Task: estimate the MS1 result for NbW2MoS8 in Pmm2.
Answer: density of states within about 0.4 eV of the Fermi level 0.270 states/eV per atom

Task: estimate the hybrid DFT (HSE06) result for a F(N) center (next to 2 Ta, 3 Ti and 1 Zr) in TaTi2ZrN4 in P2/m, No. 10 (1-in-16 replacement).
Answer: density of states within about 0.4 eV of the Fermi level 0.299 states/eV per atom

Task: estimate the DFT (PBEsol) result for Pd substituting for Co (8-fold site) in Ru3Co3Ni2Al4 in P2/m (11.1% Pd).
Answer: density of states within about 0.4 eV of the Fermi level 0.962 states/eV per atom, spin polarisation near the Fermi level -8.52 %, net spin moment of the cell 5.362 μB and largest spin moment on one atom 0.816 μB

Q: What does r²SCAN-L give for a Mg(Pt) center in Al3Pt2 in P-3m1, No. 164 (1-in-18 replacement)?
A: The density of states within about 0.4 eV of the Fermi level is 0.184 states/eV per atom.